{"compound": "N in place of O at the 180° domain wall on (010) in polar orthorhombic (Pca21) Hf0.5Zr0.5O2", "system": "with the tetragonal pattern reversed and the polar layers in register, which is locally Pbca, cations ordered in planes that alternate along c, at +1% biaxial strain across the polar axis, charge -1, defect at (0.25, 0.75, 0.25) of the non-polar parent's cell, 3-fold O site, one defect per 53 Å² of wall, wall moving with oxygen crossing the cation plane", "method": "HSE06 on r²SCAN+rVV10 geometries", "remark": "not checked against measurements; uncorrected for its images' field, which can attract the wall", "energy barrier for the DW to step through the point defect, easy direction of motion [eV]": 0.898, "E_b (wall step through the defect, harder direction) [eV]": 0.965, "overall activation energy for the domain wall to cross the defect, easier direction [eV]": 0.963, "overall activation energy for the domain wall to cross the defect, harder direction [eV]": 1.003}
{"compound": "Sr dopant on the Hf site at the 180° (010) domain wall in orthorhombic Pca2_1 HfO2", "system": "sign-flipped tetragonal distortion, zero polar-layer shift, Pbca-like at the wall, q = -2, defect at x = 0, y = 0, z = 0 of the nonpolar parent cell, areal density 1/(106 Å²) on the wall, wall migration with oxygen passing through the plane of cations", "method": "LDA on r²SCAN+rVV10 geometries", "remark": "not checked against measurements; uncorrected for its images' field, which can attract the wall", "energy barrier for the DW to step through the point defect, easy direction of motion [eV]": 1.517, "E_b (wall step through the defect, harder direction) [eV]": 1.631, "overall activation energy for the domain wall to cross the defect, easier direction [eV]": 1.678, "overall activation energy for the domain wall to cross the defect, harder direction [eV]": 1.774}
{"compound": "Si on the Al site at the 180° domain boundary on the (10-10) plane in wurtzite AlN", "system": "zigzag inversion domain boundary IDB*, +4% biaxial strain in the basal plane, charge state +1, one defect per 94 Å² of wall area, wall kept planar as it moves", "method": "LDA on r²SCAN+rVV10 geometries", "remark": "not checked against measurements; uncorrected for its images' field, which can attract the wall", "energy barrier for the DW to step through the point defect, easy direction of motion [eV]": 2.263, "E_b (wall step through the defect, harder direction) [eV]": 2.414, "overall activation energy for the domain wall to cross the defect, easier direction [eV]": 2.352, "overall activation energy for the domain wall to cross the defect, harder direction [eV]": 2.414}
{"compound": "Fe on the Al site at the 180° domain boundary on the (21-30) plane in wurtzite AlN", "system": "IDB* with kinks 2.5 u.c. apart, migration step = shift of the existing kinks, q = 0, A_wall = 82 Å² per defect", "method": "PBEsol on r²SCAN+rVV10 geometries", "remark": "not checked against measurements", "energy barrier for the DW to step through the point defect, easy direction of motion [eV]": 0.848, "E_b (wall step through the defect, harder direction) [eV]": 0.851, "overall activation energy for the domain wall to cross the defect, easier direction [eV]": 1.005, "overall activation energy for the domain wall to cross the defect, harder direction [eV]": 1.031, "intrinsic domain-wall motion barrier (no defect) for the same wall area [eV]": 0.940}
{"compound": "Hf dopant on the Zr site at the 180° (100) domain wall in orthorhombic Pca2_1 Hf0.5Zr0.5O2", "system": "tetragonal distortion pattern retained, polar layers in registry, cations ordered in alternating (001) planes, q = 0, defect at fractional coordinates (0.5, 0, 0.5) of the nonpolar parent, 51 Å² of wall per defect, wall migration without O atoms leaving their cation tetrahedra", "method": "PBEsol on r²SCAN+rVV10 geometries", "remark": "not checked against measurements; the fixed cell favours places midway through a step; depends on the cell's width", "energy barrier for the DW to step through the point defect, easy direction of motion [eV]": 0.315, "E_b (wall step through the defect, harder direction) [eV]": 0.315, "overall activation energy for the domain wall to cross the defect, easier direction [eV]": 0.316, "overall activation energy for the domain wall to cross the defect, harder direction [eV]": 0.317}
{"compound": "Mg dopant on the Zr site at the 180° (010) domain wall in orthorhombic Pca2_1 ZrO2", "system": "sign-flipped tetragonal distortion, zero polar-layer shift, Pbca-like at the wall, q = -2, defect at x = 0, y = 0, z = 0 of the nonpolar parent cell, areal density 1/(54 Å²) on the wall, wall migration with oxygen passing through the plane of cations", "method": "HSE06 on r²SCAN+rVV10 geometries", "remark": "not checked against measurements; uncorrected for its images' field, which can attract the wall", "energy barrier for the DW to step through the point defect, easy direction of motion [eV]": 0.867, "E_b (wall step through the defect, harder direction) [eV]": 0.906, "overall activation energy for the domain wall to cross the defect, easier direction [eV]": 0.870, "overall activation energy for the domain wall to cross the defect, harder direction [eV]": 0.906}
{"compound": "O on the N site at the 180° domain boundary on the (11-20) plane in wurtzite AlN", "system": "armchair inversion domain wall, charge state q = +1, areal defect density 1/(107 Å²), flat-wall motion", "method": "PBEsol on r²SCAN+rVV10 geometries", "remark": "not checked against measurements; uncorrected for its images' field, which can attract the wall", "energy barrier for the DW to step through the point defect, easy direction of motion [eV]": 1.799, "E_b (wall step through the defect, harder direction) [eV]": 1.799, "overall activation energy for the domain wall to cross the defect, easier direction [eV]": 1.982, "overall activation energy for the domain wall to cross the defect, harder direction [eV]": 1.982}
{"compound": "As on the N site at the 180° domain boundary on the (21-30) plane in wurtzite AlN", "system": "IDB* with kinks 2.5 u.c. apart, migration step = shift of the existing kinks, q = 0, A_wall = 82 Å² per defect", "method": "LDA on r²SCAN+rVV10 geometries", "remark": "not checked against measurements", "energy barrier for the DW to step through the point defect, easy direction of motion [eV]": 0.735, "E_b (wall step through the defect, harder direction) [eV]": 0.755, "overall activation energy for the domain wall to cross the defect, easier direction [eV]": 1.175, "overall activation energy for the domain wall to cross the defect, harder direction [eV]": 1.222, "intrinsic domain-wall motion barrier (no defect) for the same wall area [eV]": 0.976}
{"compound": "Sc dopant on the Hf site at the 180° (100) domain wall in orthorhombic Pca2_1 HfO2", "system": "DW type: tetragonal pattern conserved with no polar-layer offset, charge: -1, defect position in nonpolar parent cell: (0, 0, 0), DW area per defect: 51 Å², DW motion: O stays in its cation tetrahedron", "method": "r²SCAN on r²SCAN+rVV10 geometries", "remark": "not checked against measurements; the fixed cell favours places midway through a step; depends on the cell's width; uncorrected for its images' field, which can attract the wall", "energy barrier for the DW to step through the point defect, easy direction of motion [eV]": 0.304, "E_b (wall step through the defect, harder direction) [eV]": 0.307, "overall activation energy for the domain wall to cross the defect, easier direction [eV]": 0.334, "overall activation energy for the domain wall to cross the defect, harder direction [eV]": 0.336}
{"compound": "Fe on the Ga site at the 180° domain boundary on the (10-10) plane in wurtzite GaN", "system": "zigzag IDB*, defect charge 0 e, 1 defect/99 Å² of domain wall, wall constrained to stay flat while moving", "method": "HSE06 on r²SCAN+rVV10 geometries", "remark": "not checked against measurements", "energy barrier for the DW to step through the point defect, easy direction of motion [eV]": 3.248, "E_b (wall step through the defect, harder direction) [eV]": 3.305, "overall activation energy for the domain wall to cross the defect, easier direction [eV]": 3.492, "overall activation energy for the domain wall to cross the defect, harder direction [eV]": 3.497, "intrinsic domain-wall motion barrier (no defect) for the same wall area [eV]": 3.425}
{"compound": "F dopant on the O site at the 180° (010) domain wall in orthorhombic Pca2_1 HfO2", "system": "tetragonal motif maintained across the boundary, polar layers not offset, defect with charge +1 at (0.25, 0.25, 0.25) in the paraelectric parent cell, O site in 4-fold coordination, 53 Å² of boundary per defect, boundary motion via O ions shifting inside their own cation tetrahedra", "method": "r²SCAN on r²SCAN+rVV10 geometries", "remark": "not checked against measurements; uncorrected for its images' field, which can attract the wall", "energy barrier for the DW to step through the point defect, easy direction of motion [eV]": 0.029, "E_b (wall step through the defect, harder direction) [eV]": 0.434, "overall activation energy for the domain wall to cross the defect, easier direction [eV]": 0.789, "overall activation energy for the domain wall to cross the defect, harder direction [eV]": 0.790}
{"compound": "Ca in place of Hf at the 180° domain wall on (010) in polar orthorhombic (Pca21) Hf0.5Zr0.5O2", "system": "with the tetragonal pattern reversed and the polar layers in register, which is locally Pbca, cations ordered in planes that alternate along c, charge -2, defect at (0, 0, 0) of the non-polar parent's cell, one defect per 53 Å² of wall, wall moving with oxygen crossing the cation plane", "method": "PBEsol on r²SCAN+rVV10 geometries", "remark": "not checked against measurements; uncorrected for its images' field, which can attract the wall", "energy barrier for the DW to step through the point defect, easy direction of motion [eV]": 0.838, "E_b (wall step through the defect, harder direction) [eV]": 0.893, "overall activation energy for the domain wall to cross the defect, easier direction [eV]": 0.838, "overall activation energy for the domain wall to cross the defect, harder direction [eV]": 0.899}
{"compound": "Ca on the Al site at the 180° domain boundary on the (10-10) plane in wurtzite AlN", "system": "zigzag IDB*, defect charge -1 e, 1 defect/185 Å² of domain wall, wall constrained to stay flat while moving", "method": "HSE06 on r²SCAN+rVV10 geometries", "remark": "not checked against measurements; uncorrected for its images' field, which can attract the wall", "energy barrier for the DW to step through the point defect, easy direction of motion [eV]": 5.799, "E_b (wall step through the defect, harder direction) [eV]": 6.121, "overall activation energy for the domain wall to cross the defect, easier direction [eV]": 6.095, "overall activation energy for the domain wall to cross the defect, harder direction [eV]": 6.121}
{"compound": "Sc in place of Al at the 180° domain wall on (11-20) in wurtzite AlN", "system": "the armchair inversion boundary, charge 0, one defect per 107 Å² of wall, wall moving held flat", "method": "HSE06 on r²SCAN+rVV10 geometries", "remark": "not checked against measurements", "energy barrier for the DW to step through the point defect, easy direction of motion [eV]": 1.854, "E_b (wall step through the defect, harder direction) [eV]": 1.854, "overall activation energy for the domain wall to cross the defect, easier direction [eV]": 2.087, "overall activation energy for the domain wall to cross the defect, harder direction [eV]": 2.088, "intrinsic domain-wall motion barrier (no defect) for the same wall area [eV]": 2.017}
{"compound": "Mg in place of Al paired with O in place of N at the 180° domain wall on (21-30) in wurtzite AlN", "system": "an IDB* with a kink every 2½ cells, whose step moves those kinks, charge 0, defect at (0.333, 0.667, 0) and (0.333, 0.667, -0.5) of the non-polar parent's cell, one defect per 82 Å² of wall", "method": "PBEsol on r²SCAN+rVV10 geometries", "remark": "not checked against measurements", "energy barrier for the DW to step through the point defect, easy direction of motion [eV]": 0.463, "E_b (wall step through the defect, harder direction) [eV]": 0.744, "overall activation energy for the domain wall to cross the defect, easier direction [eV]": 1.132, "overall activation energy for the domain wall to cross the defect, harder direction [eV]": 1.507, "intrinsic domain-wall motion barrier (no defect) for the same wall area [eV]": 0.940}
{"compound": "Mg dopant on the Hf site at the 180° (010) domain wall in orthorhombic Pca2_1 Hf0.5Zr0.5O2", "system": "Pbca-type DW (tetragonal-mode reversal, no polar-layer shift), alternating (001) cation planes, charge state -2, defect site (0, 0, 0) of the nonpolar parent, 53 Å² of DW per defect, DW migration with O crossing the cation plane", "method": "PBEsol on r²SCAN+rVV10 geometries", "remark": "not checked against measurements; uncorrected for its images' field, which can attract the wall", "energy barrier for the DW to step through the point defect, easy direction of motion [eV]": 0.847, "E_b (wall step through the defect, harder direction) [eV]": 0.898, "overall activation energy for the domain wall to cross the defect, easier direction [eV]": 0.866, "overall activation energy for the domain wall to cross the defect, harder direction [eV]": 0.898}